Task: estimate the LDA on r²SCAN+rVV10 geometries result for a free-standing (100) slab of polar orthorhombic (Pca21) ZrO2 with 6 cation layers (c as the polar axis, adsorbate-free 1×2 supercell of area 51 Å² containing 2 Dy_Zr and 1 V_O, dopants in the first cation layer from the surface) (remark: not checked against measurements; the doped film is only metastable).
Answer: Dy solution energy with bixbyite Dy2O3 as the Dy source and monoclinic ZrO2 as the sink -0.008 eV per Dy and vacuum-level step change ΔΔE_vac (doped minus undoped, dopant side minus opposite side) -0.98 eV